Calculations on Ga4Se3STe2 (Cm) with r2SCAN yield a bulk modulus K of 27 GPa.

With PET-OMAD-S (machine-learned potential), we obtain for BrClP2Sr4 (P2/m, no. 10) a bulk modulus K of 31 GPa.

With SevenNet-0 (machine-learned potential), we obtain for Ni5V (C2/m, no. 12) a bulk modulus K of 184 GPa.

Calculations on Ag4PdSn (C2/m, no. 12) with PBEsol yield a bulk modulus K of 120 GPa.

Calculations on ZrSiP2 (Pm) with PBEsol yield a bulk modulus K of 127 GPa.

With PBEsol, we obtain for Co2GeLa2Pb3Si2 (C2, no. 5) a bulk modulus K of 85 GPa.

Calculations on Co9FeIn2N3 (P-3m1, no. 164) with MACE-MPA-0 (machine-learned potential) yield a bulk modulus K of 202 GPa.

Calculations on Co2FeMnNi8 (P-31m, no. 162) with MEAM (force field) yield a bulk modulus K of 189 GPa.

With PET-OMat-S (machine-learned potential), we obtain for Hf2NiZr (Pnma, no. 62) a bulk modulus K of 106 GPa.

With PBEsol, we obtain for GePt2Y (Pnma, no. 62) a bulk modulus K of 156 GPa.

Calculations on Pt3RhRu4 (P4mm, no. 99) with PET-OMAD-S (machine-learned potential) yield a bulk modulus K of 293 GPa.

Calculations on Ga2In6O8Pt (Fm-3m, no. 225) with SevenNet-l3i5 (machine-learned potential) yield a bulk modulus K of 115 GPa.

With PET-OMat-S (machine-learned potential), we obtain for Al6Co4Cu4IrPt (Fmm2, no. 42) a bulk modulus K of 164 GPa.

Calculations on Al3BaH3Ra2Si3 (R3, no. 146) with PET-MAD-S 1.6 (machine-learned potential) yield a bulk modulus K of 46 GPa.

With PET-OMAD-S (machine-learned potential), we obtain for Br4Cs3In (I4/mmm, no. 139) a bulk modulus K of 15 GPa.

Calculations on Co3O12Te4Zn (P-1, no. 2) with r2SCAN (remark: not the ground state) yield a bulk modulus K of 97 GPa.